Formula  Space group  System  Theory  Remark  Result
hexagonal Ru  P6₃/mmc  O hopping between interstitial positions  DFT (r2SCAN)  this method missed its lab check on diffusivities; reaching this path from the most stable site may cost more  migration barrier for diffusion along [001] (without zero-point energy) 1.15 eV; migration barrier for diffusion along [001] (with zero-point energy) 1.12 eV
hexagonal tantalum nitride TaN  P6̄m2  O hopping between interstitial positions  r2SCAN+rVV10 on rescaled r2SCAN geometries  not checked against measurements; a lower path may have been missed  migration barrier for diffusion along [001] (without zero-point energy) 4.18 eV; migration barrier for diffusion along [001] (with zero-point energy from r2SCAN) 4.14 eV